[r²SCAN+D4] Sr(N3)2 (strontium azide) (Fddd): computed direct band gap = 4.16 eV